Calculated properties

PET-OMAD-S (machine-learned potential) run on Pt3In2 in P63/mmc, -0.75% uniaxial strain along [0001] finished: energy relative to the unstrained cell = 0.491 meV/atom, uniaxial stress, positive in tension = -1.199 GPa
PET-OMat-S (machine-learned potential) run on Na3ScF6 in P21/c, +2% biaxial strain in the (001) plane, other dimensions held finished: energy relative to the unstrained cell = 3.364 meV/atom, mean in-plane stress, positive in tension = 1.853 GPa
PBEsol+D3 run on 1T-tin disulfide, +2% uniaxial deformation along [1-100] finished: energy relative to the unstrained cell = 3.132 meV/atom, uniaxial stress, positive in tension = 2.301 GPa
MACE-MPA-0 (machine-learned potential) run on lithium hexafluoromanganate(IV) (Li2MnF6) in #164, biaxially strained by +2% in the (0001) plane, cell otherwise fixed finished: energy relative to the unstrained cell = 3.131 meV/atom, mean in-plane stress, positive in tension = 2.176 GPa
PBEsol run on Al3 In1 N4 in #186, biaxially strained by +3% in the (0001) plane, cell otherwise fixed finished: energy relative to the unstrained cell = 26.64 meV/atom, mean in-plane stress, positive in tension = 11.70 GPa
MACE-MPA-0 (machine-learned potential) run on vanadium dioxide(B) in #12, biaxially strained by +2% in the (100) plane, cell otherwise fixed finished: energy relative to the unstrained cell = 8.746 meV/atom, mean in-plane stress, positive in tension = 5.615 GPa
PBE+D4+SOC run on Hg2 S1 Te1 in #115, +0.5% uniaxial deformation along [001] finished: energy relative to the unstrained cell = 0.055 meV/atom, uniaxial stress, positive in tension = 0.102 GPa
SevenNet-0 (machine-learned potential) run on B2 Co1 Fe2 Mn1 in #8, under biaxial strain of +1.6% in the (001) plane finished: energy relative to the unstrained cell = 4.291 meV/atom, mean in-plane stress, positive in tension = 4.686 GPa
PET-MAD-S 1.6 (machine-learned potential) run on wurtzite silicon carbide, biaxially strained by +2.4% in the (10-10) plane, cell otherwise fixed finished: energy relative to the unstrained cell = 19.05 meV/atom, mean in-plane stress, positive in tension = 11.80 GPa
PBEsol run on As1 Nb3 in #223, +1.12% shear deformation between [001] and [110] finished: energy relative to the unstrained cell = 0.586 meV/atom, shear stress = 1.003 GPa
SevenNet-0 (machine-learned potential) run on RuCoNi in Cm, +1.2% biaxial strain in the (100) plane finished: energy relative to the unstrained cell = 1.654 meV/atom, mean in-plane stress, positive in tension = 1.787 GPa
PBE run on cubic indium phosphide in #216, biaxially strained by +1% in the (001) plane, cell otherwise fixed finished: energy relative to the unstrained cell = 2.125 meV/atom, mean in-plane stress, positive in tension = 1.265 GPa
SevenNet-0 (machine-learned potential) run on TiCo2Al in P4/mmm, -3% uniaxial strain along [001] finished: energy relative to the unstrained cell = 2.485 meV/atom, uniaxial stress, positive in tension = -2.054 GPa
MACE-MPA-0 (machine-learned potential) run on Ni1 Ru1 Si2 in #4, -3% axial strain along [001] at fixed cross-section finished: energy relative to the unstrained cell = 11.15 meV/atom, uniaxial stress, positive in tension = -10.32 GPa
PBEsol run on Al1 N3 Ti4 in #194, under biaxial strain of -0.8% in the (0001) plane finished: energy relative to the unstrained cell = 1.891 meV/atom, mean in-plane stress, positive in tension = -3.684 GPa
PBEsol run on Al5 Ni2 in #139, +2.4% uniaxial deformation along [110] (remark: doubtful) finished: energy relative to the unstrained cell = 3.430 meV/atom
PET-OMAD-S (machine-learned potential) run on C1 Ge2 Sn3 in #119, +4.5% uniaxial deformation along [110] finished: energy relative to the unstrained cell = 9.193 meV/atom, uniaxial stress, positive in tension = 2.910 GPa
SevenNet-l3i5 (machine-learned potential) run on Hf1 N3 Zr2 in #164, under biaxial strain of -3% in the (0001) plane finished: energy relative to the unstrained cell = 29.16 meV/atom, mean in-plane stress, positive in tension = -13.37 GPa
PET-OMAD-S (machine-learned potential) run on magnesium peroxide (MgO2) in #166, +5.4% shear deformation between [1-100] and [0001] finished: energy relative to the unstrained cell = 5.447 meV/atom, shear stress = 3.239 GPa
r2SCAN run on lithium nitride (Li3N) in #191, under biaxial strain of -1% in the (0001) plane finished: energy relative to the unstrained cell = 1.139 meV/atom, mean in-plane stress, positive in tension = -1.718 GPa
PBEsol run on Ge2 Sb2 Se1 Te4 in #8, under biaxial strain of +0.8% in the (001) plane finished: energy relative to the unstrained cell = 1.055 meV/atom, mean in-plane stress, positive in tension = 0.816 GPa
r2SCAN run on Cd1 Pb3 Te4 in #74, biaxially strained by -2.4% in the (100) plane, cell otherwise fixed finished: energy relative to the unstrained cell = 16.38 meV/atom, mean in-plane stress, positive in tension = -3.436 GPa
GFN1-xTB (tight binding) run on Ge1 Si10 Sn1 in #8, +0.75% shear deformation between [001] and [010] finished: energy relative to the unstrained cell = 0.167 meV/atom, shear stress = 0.314 GPa
PBE run on chalcopyrite copper gallium telluride, -1.5% uniaxial deformation along [001] finished: energy relative to the unstrained cell = 0.864 meV/atom, uniaxial stress, positive in tension = -0.639 GPa